[HSE06 on r2SCAN geometries] amorphous In-Ga-Zn oxide (In:Ga:Zn = 2:3:1), Ga atom (bonded to 5 O; 3.31 Å from the defect) at an O vacancy with one H 5.5 Å away (charge +1; as H on metal; the missing O was bonded to 1 In and 2 Ga; the metals nearest to the vacant site are Ga at 1.8 Å, Ga at 2.1 Å, In at 2.3 Å, Ga at 2.8 Å and Ga at 3.3 Å) (remark: such values missed their lab check; a learned potential made the glass): nuclear quadrupole coupling constant C_Q of ⁷¹Ga = -16.0 MHz
[HSE06 on r2SCAN geometries] a-InGaO (In:Ga = 1:2), Ga atom (neighbours O at 1.89, 1.96, 2.00 and 2.01 Å; H at 1.63 Å; nearest metal Ga at 2.96 Å; 1.63 Å from the defect) at interstitial H (charge -1; as H on metal; nearest metals Ga at 1.6 Å, Ga at 1.8 Å, Ga at 2.9 Å, Ga at 3.1 Å and In at 3.2 Å) (remark: such values missed their lab check; a learned potential made the glass; usually not the lowest form at this charge; includes a lasting rearrangement of the glass; the sign means little, as η is near 1): nuclear quadrupole coupling constant C_Q of ⁷¹Ga = -11.7 MHz, asymmetry parameter η of the electric field gradient tensor = 0.93
[LAK on r2SCAN geometries] amorphous Ga-Zn oxide (Ga:Zn = 1:1), Ga atom (bonded to 4 O at 1.82 to 1.90 Å), defect-free, quenched sample 5 (remark: such values missed their lab check; a learned potential made the glass): nuclear quadrupole coupling constant C_Q of ⁷¹Ga = 11.0 MHz
[LAK on r2SCAN geometries] amorphous phase of In-Ga-Zn-O with 1:4:1 cation stoichiometry, Ga atom (with a share of the trapped electrons; neighbours O at 1.85, 1.87 and 1.97 Å; nearest metal Ga at 2.42 Å; 1.68 Å from the defect) at an O vacancy holding one H (charge -1; as H on metal; the missing O was bonded to 3 Ga; nearest metals Ga at 1.6 Å, Ga at 1.7 Å, Ga at 2.1 Å, Ga at 3.4 Å and Ga at 3.5 Å) (remark: such values missed their lab check; a learned potential made the glass; metals trap two of the electrons, and in HSE06 such forms are almost never as stable as charge +1; the sign means little, as η is near 1): nuclear quadrupole coupling constant C_Q of ⁷¹Ga = -22.7 MHz, asymmetry parameter η of the electric field gradient tensor = 0.85
[r2SCAN with semicore states] a-GaZnO (Ga:Zn = 5:1), Ga atom (bonded to 4 O at 1.83 to 1.86 Å) (the lower in coupling of 2 such), defect-free quenched configuration #6 (remark: such values missed their lab check; a learned potential made the glass): nuclear quadrupole coupling constant C_Q of ⁷¹Ga = -13.8 MHz
[LAK on r2SCAN geometries] a-InGaO (In:Ga = 1:5), Ga atom (with a share of the trapped electrons; neighbours O at 1.82, 1.86 and 1.91 Å; nearest metal Ga at 2.43 Å; 1.27 Å from the defect) at an O vacancy (charge 0; the missing O was bonded to 1 In and 2 Ga; nearest metals Ga at 1.3 Å, Ga at 1.8 Å, In at 2.4 Å, Ga at 3.3 Å and Ga at 3.6 Å) (remark: such values missed their lab check; a learned potential made the glass): nuclear quadrupole coupling constant C_Q of ⁷¹Ga = -23.3 MHz, asymmetry parameter η of the electric field gradient tensor = 0.23
[HSE06 on r2SCAN geometries] amorphous phase of In-Ga-Zn-O with 5:1:6 cation stoichiometry, Ga atom (with a share of the trapped electrons; neighbours O at 1.91, 1.93 and 1.98 Å; nearest metal Zn at 2.42 Å; 1.71 Å from the defect) at an O vacancy with one H 2.0 Å away (charge -1; as H on metal; the missing O was bonded to 1 In, 1 Ga and 1 Zn; the metals nearest to the vacant site are Zn at 1.6 Å, Ga at 1.7 Å, In at 2.3 Å, Zn at 3.4 Å and In at 3.4 Å) (remark: such values missed their lab check; a learned potential made the glass; it may ionize in a larger cell; metals trap two of the electrons, and in HSE06 such forms are almost never as stable as charge +1): nuclear quadrupole coupling constant C_Q of ⁷¹Ga = -24.0 MHz, asymmetry parameter η of the electric field gradient tensor = 0.74
[r2SCAN] amorphous phase of In-Ga-Zn-O with 3:2:1 cation stoichiometry, Ga atom (bonded to 5 O; 3.59 Å from the defect) at interstitial H (charge +1; as a hydroxyl; nearest metals Zn at 2.3 Å, In at 2.4 Å, In at 2.6 Å, In at 2.7 Å and In at 3.5 Å) (remark: such values missed their lab check; a learned potential made the glass; the sign means little, as η is near 1): nuclear quadrupole coupling constant C_Q of ⁷¹Ga = 5.8 MHz, asymmetry parameter η of the electric field gradient tensor = 0.99
[HSE06 on r2SCAN geometries] amorphous In-Ga oxide (In:Ga = 3:1), Ga atom (bonded to 4 O; 3.68 Å from the defect) at an O vacancy holding two H (charge 0; as two H on metals; the missing O was bonded to 3 In and 1 Ga; nearest metals In at 2.1 Å, Ga at 2.2 Å, In at 2.3 Å, In at 2.4 Å and In at 3.3 Å) (remark: such values missed their lab check; a learned potential made the glass): nuclear quadrupole coupling constant C_Q of ⁷¹Ga = -15.9 MHz
[r2SCAN] a-GaZnO (Ga:Zn = 1:5), Ga atom (with a share of the trapped electrons; neighbours O at 1.87, 1.89 and 1.89 Å; nearest metal Zn at 2.41 Å; 1.49 Å from the defect) at an O vacancy with one H 2.3 Å away (charge -1; as H on metal; the missing O was bonded to 1 Ga and 3 Zn; the metals nearest to the vacant site are Zn at 1.3 Å, Ga at 1.5 Å, Zn at 2.0 Å, Zn at 2.4 Å and Zn at 3.5 Å) (remark: such values missed their lab check; a learned potential made the glass; metals trap two of the electrons, and in HSE06 such forms are almost never as stable as charge +1): nuclear quadrupole coupling constant C_Q of ⁷¹Ga = -16.7 MHz, asymmetry parameter η of the electric field gradient tensor = 0.49
[HSE06 on r2SCAN geometries] amorphous In-Ga oxide (In:Ga = 2:1), Ga atom (bonded to 6 O; 3.66 Å from the defect) at an O vacancy holding two H (charge 0; as two H on metals; the missing O was bonded to 2 In and 2 Ga; nearest metals Ga at 2.0 Å, Ga at 2.0 Å, In at 2.6 Å, In at 2.6 Å and Ga at 3.5 Å) (remark: such values missed their lab check; a learned potential made the glass; the sign means little, as η is near 1): nuclear quadrupole coupling constant C_Q of ⁷¹Ga = 12.7 MHz
[r2SCAN] am-Ga2O3, Ga atom (with a share of the trapped electrons; neighbours O at 1.88, 1.92 and 1.93 Å; nearest metal Ga at 2.78 Å; 1.42 Å from the defect) at an O vacancy (charge 0; the missing O was bonded to 3 Ga; nearest metals Ga at 1.4 Å, Ga at 1.7 Å, Ga at 2.5 Å, Ga at 3.3 Å and Ga at 3.4 Å) (remark: such values missed their lab check; a learned potential made the glass): nuclear quadrupole coupling constant C_Q of ⁷¹Ga = -22.9 MHz, asymmetry parameter η of the electric field gradient tensor = 0.21